Simulation summary

With harmonic transition-state theory on optB88-vdW//rev-vdW-DF2, we obtain for the reaction Ti(CH3)CpCl2* → TiCpCl2* + CH3* on Al-terminated γ-TiAl(110) (remark: the same calculation in rev-vdW-DF2 missed its lab check on barriers; the barrier may be far too high, as the path may not begin at the reactant's lowest pose; DFT didn't follow the whole path) a log10 of the forward rate coefficient in s⁻¹ at 200 °C of 6.4, a log10 of the forward rate coefficient in s⁻¹ at 300 °C of 7.5, a log10 of the forward rate coefficient in s⁻¹ at 400 °C of 8.3 and a log10 of the reverse rate constant in s⁻¹ at 300 °C, per site at unit coverages of 1.7.
With DFT (r2SCAN), we obtain for near-interface V_N in a SiO2/Si3N4 stack (in a-Si3N4 3.6 Å from interface 2, at a site bound to 3 Si, Fermi energy at the a-Si3N4 valence-band edge, against the isolated N2 molecule) (remark: one site in one model; not checked against measurements) a defect formation energy E_f for q = 0 of 3.93 eV and a defect formation energy E_f for q = -1 of 6.24 eV.
Calculations on gaseous iPr-amd⁻ (singlet, anion of: the neutral radical of the N,N'-diisopropylacetamidinato ligand) with ωB97X-D3(BJ) yield a minimum Hirshfeld charge on a single CH3 group of -0.06 e, a highest Hirshfeld charge on any CH3 group of -0.05 e, a q_Hirshfeld of the C atom not bonded to H of 0.03 e, a lowest net atomic charge on N from Hirshfeld population analysis of -0.34 e, a highest Hirshfeld charge on any N atom of -0.31 e and a Hirshfeld (stockholder) charge of each CH group of -0.03 e.
With optB88-vdW//r2SCAN+rVV10, we obtain for the reaction C4H10N* + H2O → BuNH2 + OH* at a full inhibitor layer of butylamine (bound by BuNH2 → C4H10N* + ½ H2; 2.5 per nm²) on pristine Ru(0001) (slab cell with a surface area of 1.57 nm²) (remark: r2SCAN+rVV10 missed its lab check on layers' densities and losses; a higher saddle may lie on the way) an E_a from the adsorbed state of 0.93 eV and a ΔE_TS (vs. separated reactants) of 0.28 eV.
With HSE06-D3//r2SCAN+rVV10, we obtain for acetylacetone (enol) adsorbed on hydroxylated wurtzite ZnO(10-10), with 3.0 terminal OH, 3.0 bridging OH and 3.0 H2O per nm² (not dissociated, surface concentration 0.75E14 cm-2) (remark: not checked against measurements; at best metastable, as a reacted form is lower in r2SCAN+rVV10) an adsorbate binding energy E_b (more negative = stronger binding) of -0.65 eV.
Calculations on an atomic Rh adlayer on rhodium (111) (lateral cell area: 1.01 nm²) with rev-vdW-DF2 (remark: not checked against measurements; lies above a mixture of thinner and denser layers in rev-vdW-DF2) yield a mean energy of formation per adsorbate from Rh(s) at 4.0 per nm² of 0.94 eV, a mean energy of formation per adsorbate from Rh(s) at 6.0 per nm² of 0.75 eV, a mean energy of formation per adsorbate from Rh(s) at 7.9 per nm² of 0.52 eV, a mean energy of formation per adsorbate from Rh(s) at 9.9 per nm² of 0.43 eV, a mean energy of formation per adsorbate from Rh(s) at 11.9 per nm² of 0.28 eV and a mean energy of formation per adsorbate from Rh(s) at 13.9 per nm² of 0.15 eV.
Calculations on the gas-phase electron-impact dissociative ionization e + SiF2(OH)2 → SiF(OH)2⁺ + F + 2e with ωB97M-V//ωB97X-D3(BJ) (remark: not checked against measurements) yield a thermochemical threshold at 0 K of 14.38 eV.
Calculations on the reaction Zr* + 4 F* + 2 Al(CH3)3(g) → ZrF2(CH3)2(g) + 2 AlF(CH3)2(g) at the added Zr atom (originally bonded to 6 F) on β-ZrF4(100) with one added ZrF4 unit (1.54 nm² cell) with RPBE//r2SCAN+rVV10 (remark: r2SCAN+rVV10 missed its lab check on which materials etch) yield a ΔE_rxn per atom removed (overall reaction) of 0.42 eV.
Calculations on Sn-doped InP (F-43m, 7.3×10²⁰ cm⁻³, 3.7% of In sites substituted) (periodic dopant array, charge state q = 0, cell fixed to the undoped r2SCAN+rVV10 lattice, no SOC) with HSE06 on r2SCAN geometries (remark: this method missed its lab check; the Fermi level is uncertain; the sampled k-points may miss some valleys) yield a Fermi level with the valence band maximum set to zero of 2.341 eV and a blue shift of the absorption edge of 1.048 eV.
Calculations on the aqueous-phase ligand exchange equilibrium [Ru(NH3)2(H2O)4]³⁺ + NH3 ⇄ [Ru(NH3)3(H2O)3]³⁺ + H2O with PBE0-D3(BJ)/SMD//B3LYP-D4 with 12 explicit outer waters (remark: the same calculation in ωB97M-V/SMD missed its lab check; the method's mean absolute error on like measurements is 2.2 log units) yield a lg K for complex formation at 25 °C of 5.3.
Calculations on the aqueous ligand substitution [RhCl5(H2O)]²⁻ + Cl⁻ → [RhCl6]³⁻ + H2O with ωB97M-V/SMD//B3LYP-D4 with 12 explicit outer waters (remark: this method missed its lab check; the method's mean absolute error on like measurements is 1.8 log units) yield a lg K for complex formation at 25 °C of -5.0 and a Δ_rG° at 25 °C of 28.4 kJ/mol.
Calculations on the reaction Zr(acac)3* + F* → Zr vacancy + ZrF(acac)3(g) at a top Zr atom (originally bonded to already come out onto the surface, 6.4 Å from its site, and has 6 F) on fluorinated monoclinic ZrO2(-111), with 18.0 F per nm² (in a rebuilt form of the surface, 1.33 nm² cell) with RPBE//r2SCAN+rVV10 (remark: not checked against measurements; includes a rearrangement of the surface; the surface has many rebuilt forms, and lower ones may exist; the surface is metastable, as it has a lower form) yield a desorption energy of the etching product of -0.53 eV.
Calculations on a free-standing (110) film of 5 cation layers cut from zinc blende (F-43m) AlN (indexed on a 4.4 × 4.4 × 4.4 Å cell, bare) with one-shot HSE06 on r2SCAN+rVV10 orbitals and geometries (remark: not checked against measurements; the k-mesh can miss a band edge) yield an ionisation energy I (mean of top and bottom faces) of 6.27 eV, an E_ea averaged over the two sides of 2.73 eV and a calculated bandgap (counting any surface states) of 3.54 eV.
With DFT-PBEsol, we obtain for wurtzite AlN with Y on 50% of the cation sites (stress-free, one quasi-random Al24Y24N48 cell, single domain) (remark: not checked against measurements) a piezoelectric tensor component e33 of 2.77 C/m2, a piezoelectric tensor component e31 of -0.75 C/m2, a piezoelectric tensor component e15 of -0.28 C/m2 and an e31,f of -2.70 C/m2.
With G0W0 from r2SCAN + r2SCAN relaxation energies, we obtain for Ti-site Rh in tetragonal perovskite BaTiO3 (remark: the perfect host is probably unstable at 0 K; less sure for a partly filled d or f shell; a charge may not be stable; the host's gap is unsure; not converged with the cell's size; not checked against measurements) a (0/−1) thermodynamic transition level above the valence band edge of 1.13 eV.
With rev-vdW-DF2, we obtain for O2* → 2 O* on EtCp-precovered Ir(111) (1.9 EtCp/nm²) (lateral cell area: 1.61 nm²) (remark: this method missed its lab check on clean surfaces' barriers; any barrier to entering the layer is left out) an apparent activation barrier, referenced to the gas-phase reactant of -1.59 eV.
Calculations on near-interfacial oxygen vacancy in the Al2O3/GaN(0001) system (0.8 Å into the amorphous Al2O3 from interface 1, the Ga face, (0001), of GaN against Al2O3, total charge +2, reaction: H in the O vacancy + H on a nearby anion → the vacancy + H2) with DFT (r2SCAN) (remark: one path at one site in one model; only H's modes are counted; not checked against measurements) yield a forward-barrier shift from zero-point motion with hydrogen of -0.158 eV, a ZPE correction to the forward barrier (D) of -0.112 eV, a ZPVE correction to the reverse reaction barrier with H of -0.039 eV, a ZPE(transition state) − ZPE(final state) for deuterium of -0.028 eV, a ZPE(final state) − ZPE(initial state), H isotope of -0.119 eV and a ZPE correction to the reaction energy (D) of -0.084 eV.
With rev-vdW-DF2, we obtain for Co(acac)2 adsorbed on Si-terminated CoSi2(111) (acac: acetylacetonate) a d(Co_ads–Si_surf), shortest of 2.44 Å, a d(C_ads–Si_surf), shortest of 2.02 Å, a d(O_ads–Si_surf), shortest of 1.73 Å, a d(O_ads–Co_surf), shortest of 2.06 Å, a maximum C–C bond distance in the adsorbate of 1.53 Å and a largest Co-O bond length inside the adsorbate of 1.99 Å.
With rev-vdW-DF2, we obtain for freestanding 1T-SnS2 monolayer with one Bi adatom (remark: depends on the cell's size; not checked against measurements) a binding energy of the free neutral atom to the sheet (positive if bound) of 1.74 eV.
Calculations on Si-substituted polar orthorhombic ZrO2 (6.25% of cation sites) with plane-by-plane dopant filling of adjacent cation planes normal to the Pca2_1 c axis (stress-free Zr30Si2O64 supercell, uniform polarization switching with interchange of the polar and nonpolar layers) with DFT-PBEsol (remark: the same calculation in r2SCAN+rVV10 missed its lab check; real films switch at far lower fields) yield an intrinsic coercive field from the maximum slope of the switching path, forward of 2.2 MV/cm and an intrinsic switching field from the maximum slope of the energy path, backward of 7.1 MV/cm.
With DFT (r2SCAN), we obtain for the H-vacancy pair (H_i–V_O) in m-HfO2 (charge -1, at a 4-fold site of O, C1 symmetry, local vibrational mode: the 3rd highest of 3) (remark: may lie within the host's longitudinal optical band) a ¹⁶O → ¹⁸O isotope shift of the harmonic frequency for an O atom 2.22 Å from the defect H atom of -6.8 cm⁻¹.
With DFT-PBEsol, we obtain for m-Hf0.5Zr0.5O2 (space group P21/c) with substitutional Al at 3.12% and Ga at 3.12% of cation sites plus charge-compensating vacancies at 1.56% of O sites (stress-free, Hf15Zr15AlGaO63 SQS supercell, one configuration) (remark: not checked against measurements) a smallest of the three pseudocubic lattice parameters of 5.109 Å, an intermediate pseudocubic lattice parameter of 5.157 Å and a longest edge of the pseudocubic cell of 5.287 Å.
Calculations on an O atom (bonded to 1 In and 2 Ga; 3.35 Å from the defect) at an O vacancy holding one H (charge +1; as H on metal; the missing O was bonded to 1 In and 2 Ga; nearest metals Ga at 1.8 Å, In at 2.2 Å, Ga at 2.3 Å, Ga at 3.4 Å and Ga at 3.7 Å) in amorphous ternary oxide containing indium and gallium in a mole ratio of 1 to 5 with DFT (r2SCAN) (remark: not checked against measurements; a learned potential made the glass; without the cell's charged background, about 0.2 eV higher per unit of positive charge; with the core hole its sign may differ) yield an O 1s BE shift (initial state only) vs. mean O BE of the defect-free film of 0.86 eV and an initial-state O 1s core-level binding energy shift relative to the same atom in the defect-free structure of 0.26 eV.
Calculations on the gas-phase dissociative ionization e⁻ + Hf(iPr)(OMe)3 → Hf(iPr)(OMe)2 + OCH3⁺ (rearranged) + 2 e⁻ with B2GP-PLYP-D3(BJ)//ωB97X-D3(BJ) (remark: not checked against measurements) yield a thermochemical threshold at 0 K of 12.66 eV.